Calculations on atomic N on Ir(211) with optB88-vdW//rev-vdW-DF2 (remark: the same calculation in rev-vdW-DF2 missed its lab check) yield a formation energy (against NH3(g) and H2(g)) of 0.17 eV.

Calculations on CCC* → C2* + C* on Al/Ir-terminated IrAl(110) with harmonic transition-state theory on optB88-vdW//rev-vdW-DF2 (remark: the same calculation in rev-vdW-DF2 missed its lab check on barriers) yield a log10 of the forward rate constant in s⁻¹ (200 °C) of -1.4, a log10 of the forward rate constant in s⁻¹ (300 °C) of 1.0, a log10 of the forward rate constant in s⁻¹ (400 °C) of 2.8 and a log10 of the backward rate constant in s⁻¹ (300 °C, per site at unit coverages) of -0.3.

With PBEsol on HSE06 geometries, we obtain for Sb on Ga's site in InGaZnO4 (P2/m) (Ga and Zn ordered in rows, charge +1, spin 1/2, about Cs symmetry, nucleus: Zn with 4 O at 1.95 to 2.03 Å, 3.25 Å from the atom with the most spin, mean of 2 alike) (remark: this charge is never the stable one) a quadrupole coupling eQVzz/h of ⁶⁷Zn of 11.2 MHz and a net spin on the atom (in its Voronoi cell) of 0.012 electrons.

With r2SCAN meta-GGA, we obtain for polar orthorhombic (Pca21) ZrO2 with Mg on 3.12% of the cation sites and compensating vacancies on 1.56% of the O sites (epitaxially strained to the (111) plane of the polar phase at +2% biaxial strain, in its own lowest-energy orientation, single Zr31MgO63 SQS) (remark: not checked against measurements) a theoretical band gap (counting any defect levels) of 4.08 eV.